Calculated properties

r²SCAN+rVV10 run on Br4In3Rb (space group Cmmm) finished: atomic volume = 36 A^3/atom